{"formula": "RuTeF", "sg": "P3m1", "xc": "GGA-PBEsol", "remark": "doubtful: the run may have ended in a false, metastable or unconverged electronic or spin state", "N(E) within ~0.2 eV of E_F [states/eV per atom]": 1.360, "mean Fermi velocity ⟨v_F⟩ [10⁵ m/s]": 1.426, "maximum site-projected spin moment [μ_B]": 0.000}